monoclinic HfO2 (space group P21/c), Ba on Hf's site next to a vacancy of O, charge 0, on the O site with 3 Hf at 2.04 to 2.14 Å, atom: Ba with 8 O at 2.38 to 3.24 Å, part of the defect by r2SCAN meta-GGA → net Bader charge on Ba in the ground state 1.56 e
Zn diffusion in bulk Rh by DFT (PBEsol) (remark: the same calculation in r2SCAN missed its lab check) → energy difference between substitutional Zn and the most stable state of Zn there 0.00 eV, relative energy of the substitutional Zn–vacancy pair on Rh sites, referenced to the most stable Zn state there 2.00 eV
CHCHCCH(O)CH2CH2CC adsorbed on Ir(100) by rev-vdW-DF2 → net charge of the adsorbed species by Bader analysis -1.19 e, work function change upon adsorption at one adsorbate per 1.19 nm² -1.14 eV, highest unscaled harmonic adsorbate frequency ω_max 3003 cm-1
Si-C bond-breaking step in wet etching of low-k SiCOH (modeled by the Si(OSiH3)(OH)2-CH3 cluster) by H3PO4 in water, 3 additional explicit waters, 1 M etchant, alternative (not the lowest) path, dissociative mechanism by ωB97M-V/SMD//B3LYP-D4 (remark: this method missed its lab check; rough, as a constrained structure stands in for a saddle) → Gibbs free energy barrier at 25 °C (largest rise from the reactants or any preceding minimum) 184.2 kJ/mol